Calculated properties

Within r²SCAN, HfNiRhSn (#216) is found to have a plasma frequency of 3.81 eV, a square root of the mean-square Fermi velocity of 3.84 ×10⁵ m/s and a λ × ρ0 of 13.4 ×10⁻¹⁶ Ω m². Within r²SCAN, Sc2Pd2Ga3Ge (#8) is found to have a plasma frequency of 3.40 eV, a square root of the mean-square Fermi velocity of 5.28 ×10⁵ m/s, a λ × ρ0 of 25.0 ×10⁻¹⁶ Ω m², a lowest free-carrier plasma energy of 2.41 eV, a ħω_p (max) of 3.82 eV and a ρ × λ (best axis) of 18.6 ×10⁻¹⁶ Ω m². Within r²SCAN, HfZr2Fe9 (R-3m) is found to have a plasma frequency of 3.04 eV, a square root of the mean-square Fermi velocity of 3.58 ×10⁵ m/s, a λ × ρ0 of 19.9 ×10⁻¹⁶ Ω m², a lowest free-carrier plasma energy of 2.62 eV, a ħω_p (max) of 3.23 eV and a ρ × λ (best axis) of 17.6 ×10⁻¹⁶ Ω m². Na4MnPu3Se8 (#166) was studied in r2SCAN+rVV10, where its plasma frequency equals 0.29 eV, its square root of the mean-square Fermi velocity equals 0.37 ×10⁵ m/s, its λ × ρ0 equals 288 ×10⁻¹⁶ Ω m², its lowest free-carrier plasma energy equals 0.04 eV, its ħω_p (max) equals 0.36 eV and its ρ × λ (best axis) equals 197 ×10⁻¹⁶ Ω m². Sr4Pt3Ge (#25) was studied in r²SCAN, where its plasma frequency equals 2.81 eV, its square root of the mean-square Fermi velocity equals 4.54 ×10⁵ m/s, its λ × ρ0 equals 32.4 ×10⁻¹⁶ Ω m², its lowest free-carrier plasma energy equals 1.36 eV, its ħω_p (max) equals 3.94 eV and its ρ × λ (best axis) equals 17.9 ×10⁻¹⁶ Ω m². Within r²SCAN, LaPd2Cu (R-3m) is found to have a plasma frequency of 4.60 eV, a square root of the mean-square Fermi velocity of 6.10 ×10⁵ m/s, a λ × ρ0 of 14.8 ×10⁻¹⁶ Ω m², a lowest free-carrier plasma energy of 3.53 eV, a ħω_p (max) of 5.05 eV and a ρ × λ (best axis) of 12.6 ×10⁻¹⁶ Ω m². Within r²SCAN, ScNi9Al2 (#123) is found to have a plasma frequency of 3.22 eV, a square root of the mean-square Fermi velocity of 2.79 ×10⁵ m/s, a λ × ρ0 of 16.0 ×10⁻¹⁶ Ω m², a lowest free-carrier plasma energy of 2.80 eV, a ħω_p (max) of 3.42 eV and a ρ × λ (best axis) of 14.1 ×10⁻¹⁶ Ω m². Within r²SCAN, Ba2Au5Ga (I4mm) is found to have a plasma frequency of 4.16 eV, a square root of the mean-square Fermi velocity of 7.09 ×10⁵ m/s, a λ × ρ0 of 21.2 ×10⁻¹⁶ Ω m², a lowest free-carrier plasma energy of 2.85 eV, a ħω_p (max) of 4.68 eV and a ρ × λ (best axis) of 17.4 ×10⁻¹⁶ Ω m². Ca5MgPd6 (#71) was studied in r²SCAN, where its plasma frequency equals 4.57 eV, its square root of the mean-square Fermi velocity equals 6.92 ×10⁵ m/s, its λ × ρ0 equals 17.4 ×10⁻¹⁶ Ω m², its lowest free-carrier plasma energy equals 4.45 eV, its ħω_p (max) equals 4.64 eV and its ρ × λ (best axis) equals 17.1 ×10⁻¹⁶ Ω m². Within r²SCAN, Nb4InC3 (P63/mmc) is found to have a plasma frequency of 3.01 eV, a square root of the mean-square Fermi velocity of 4.13 ×10⁵ m/s, a λ × ρ0 of 24.2 ×10⁻¹⁶ Ω m², a lowest free-carrier plasma energy of 1.87 eV, a ħω_p (max) of 3.44 eV and a ρ × λ (best axis) of 19.0 ×10⁻¹⁶ Ω m². Within r²SCAN, Zr5Ni2Pt (#140) is found to have a plasma frequency of 2.04 eV, a square root of the mean-square Fermi velocity of 1.67 ×10⁵ m/s, a λ × ρ0 of 21.5 ×10⁻¹⁶ Ω m², a lowest free-carrier plasma energy of 1.53 eV, a ħω_p (max) of 2.25 eV and a ρ × λ (best axis) of 18.1 ×10⁻¹⁶ Ω m². Ti4N3 (#65) was studied in r²SCAN, where its plasma frequency equals 3.97 eV, its square root of the mean-square Fermi velocity equals 3.54 ×10⁵ m/s, its λ × ρ0 equals 12.3 ×10⁻¹⁶ Ω m², its lowest free-carrier plasma energy equals 3.50 eV, its ħω_p (max) equals 4.23 eV and its ρ × λ (best axis) equals 11.5 ×10⁻¹⁶ Ω m². LaRhSi2 (P21/m) was studied in r²SCAN, where its plasma frequency equals 2.69 eV, its square root of the mean-square Fermi velocity equals 2.79 ×10⁵ m/s, its λ × ρ0 equals 22.0 ×10⁻¹⁶ Ω m², its lowest free-carrier plasma energy equals 2.31 eV, its ħω_p (max) equals 2.97 eV and its ρ × λ (best axis) equals 19.5 ×10⁻¹⁶ Ω m². HfNbC (#31) was studied in r²SCAN, where its plasma frequency equals 3.60 eV, its square root of the mean-square Fermi velocity equals 4.67 ×10⁵ m/s, its λ × ρ0 equals 18.0 ×10⁻¹⁶ Ω m², its lowest free-carrier plasma energy equals 2.57 eV, its ħω_p (max) equals 4.96 eV and its ρ × λ (best axis) equals 9.41 ×10⁻¹⁶ Ω m². Within r²SCAN, TiPt9Ga2 (#123) is found to have a plasma frequency of 3.61 eV, a square root of the mean-square Fermi velocity of 3.58 ×10⁵ m/s, a λ × ρ0 of 14.7 ×10⁻¹⁶ Ω m², a lowest free-carrier plasma energy of 3.60 eV, a ħω_p (max) of 3.62 eV and a ρ × λ (best axis) of 14.5 ×10⁻¹⁶ Ω m². Within r²SCAN, La6FePd2 (P21/c) is found to have a plasma frequency of 1.78 eV, a square root of the mean-square Fermi velocity of 1.96 ×10⁵ m/s, a λ × ρ0 of 32.4 ×10⁻¹⁶ Ω m², a lowest free-carrier plasma energy of 1.70 eV, a ħω_p (max) of 1.91 eV and a ρ × λ (best axis) of 29.0 ×10⁻¹⁶ Ω m².